Within r2SCAN+rVV10 shifted to the HSE06 gap, SrYAuSe3 (P21/m) is found to have a RI (long-wavelength limit) of 2.73, a high-frequency dielectric constant of 7.46, an index of refraction at 589 nm of 2.98, a Δn (long-wavelength limit) of 0.131, an optical birefringence at 589 nm of 0.281 and a direct absorption onset at α = 1 μm⁻¹ of 0.97 eV.
Within r2SCAN shifted to the HSE06 gap, AgSbF6 (P-31c) is found to have a RI (long-wavelength limit) of 1.49, a high-frequency dielectric constant of 2.22, an index of refraction at 589 nm of 1.50, a Δn (long-wavelength limit) of 0.017, an optical birefringence at 589 nm of 0.020 and a νd of 43.
AgF6PbY (No. 163) was studied in r2SCAN shifted to the HSE06 gap + spin-orbit coupling, where its RI (long-wavelength limit) equals 1.59, its high-frequency dielectric constant equals 2.54, its index of refraction at 589 nm equals 1.61, its Δn (long-wavelength limit) equals 0.018, its optical birefringence at 589 nm equals 0.017 and its νd equals 45.
Within r2SCAN shifted to the HSE06 gap, H6NaSr2Tc (No. 225) is found to have a RI (long-wavelength limit) of 2.16, a high-frequency dielectric constant of 4.68, an index of refraction at 589 nm of 2.27, a νd of 14, a direct absorption onset at α = 1 μm⁻¹ of 3.16 eV and a calculated absorption edge offset above Eg of 0.41 eV.
Within r2SCAN shifted to the HSE06 gap, Ag4Mo5O17 (No. 2) is found to have a RI (long-wavelength limit) of 2.32, a high-frequency dielectric constant of 5.38, an index of refraction at 589 nm of 2.46, a Δn (long-wavelength limit) of 0.121, an optical birefringence at 589 nm of 0.138 and a νd of 11.
Within r2SCAN shifted to the HSE06 gap, Ac5Nb2O12 (C2/m) is found to have a RI (long-wavelength limit) of 2.08, a high-frequency dielectric constant of 4.33, an index of refraction at 589 nm of 2.15, a Δn (long-wavelength limit) of 0.181, an optical birefringence at 589 nm of 0.534 and a direct absorption onset at α = 1 μm⁻¹ of 1.89 eV.
Within r2SCAN+rVV10 shifted to the HSE06 gap, ZnSbO2Br (P21/m) is found to have a RI (long-wavelength limit) of 2.09, a high-frequency dielectric constant of 4.35, an index of refraction at 589 nm of 2.16, a Δn (long-wavelength limit) of 0.060, an optical birefringence at 589 nm of 0.064 and a νd of 21.
AuBiSrTe3 (No. 11) was studied in r2SCAN shifted to the HSE06 gap + spin-orbit coupling, where its RI (long-wavelength limit) equals 3.93, its high-frequency dielectric constant equals 15.5, its index of refraction at 589 nm equals 4.02, its Δn (long-wavelength limit) equals 0.332, its optical birefringence at 589 nm equals 0.686 and its direct absorption onset at α = 1 μm⁻¹ equals 0.80 eV.
AgSbSO2F6 (P21/c) was studied in r2SCAN shifted to the HSE06 gap, where its RI (long-wavelength limit) equals 1.56, its high-frequency dielectric constant equals 2.42, its index of refraction at 589 nm equals 1.57, its Δn (long-wavelength limit) equals 0.116, its optical birefringence at 589 nm equals 0.125 and its νd equals 41.
Cs3DyNd2O6 (No. 12) was studied in r2SCAN shifted to the HSE06 gap, where its RI (long-wavelength limit) equals 1.92, its high-frequency dielectric constant equals 3.68, its index of refraction at 589 nm equals 1.96, its Δn (long-wavelength limit) equals 0.063, its optical birefringence at 589 nm equals 0.066 and its νd equals 34.
F4InK (No. 62) was studied in r2SCAN shifted to the HSE06 gap, where its RI (long-wavelength limit) equals 1.42, its high-frequency dielectric constant equals 2.02, its index of refraction at 589 nm equals 1.43, its Δn (long-wavelength limit) equals 0.017, its optical birefringence at 589 nm equals 0.018 and its νd equals 80.
Within r2SCAN shifted to the HSE06 gap, N6Rb2Re2Th (No. 12) is found to have a RI (long-wavelength limit) of 2.33, a high-frequency dielectric constant of 5.42, an index of refraction at 589 nm of 2.49, a Δn (long-wavelength limit) of 0.386, an optical birefringence at 589 nm of 0.475 and a direct absorption onset at α = 1 μm⁻¹ of 2.90 eV.
Rb2KAt3 (P-3m1) was studied in r2SCAN+rVV10 shifted to the HSE06 gap, where its RI (long-wavelength limit) equals 1.79, its high-frequency dielectric constant equals 3.22, its index of refraction at 589 nm equals 1.85, its Δn (long-wavelength limit) equals 0.001, its optical birefringence at 589 nm equals 0.001 and its νd equals 20.
Within r2SCAN shifted to the HSE06 gap, W3TeO12 (P1) is found to have a RI (long-wavelength limit) of 2.25, a high-frequency dielectric constant of 5.08, an index of refraction at 589 nm of 2.35, a Δn (long-wavelength limit) of 0.043, an optical birefringence at 589 nm of 0.046 and a νd of 19.
Within r2SCAN shifted to the HSE06 gap, NpO8Pa2Pb (No. 119) is found to have a RI (long-wavelength limit) of 2.36, a high-frequency dielectric constant of 5.55, an index of refraction at 589 nm of 2.49, a Δn (long-wavelength limit) of 0.010, an optical birefringence at 589 nm of 0.002 and a direct absorption onset at α = 1 μm⁻¹ of 2.61 eV.
KPrSSe (No. 160) was studied in r2SCAN+rVV10 shifted to the HSE06 gap, where its RI (long-wavelength limit) equals 2.23, its high-frequency dielectric constant equals 4.99, its index of refraction at 589 nm equals 2.37, its Δn (long-wavelength limit) equals 0.130, its optical birefringence at 589 nm equals 0.175 and its νd equals 11.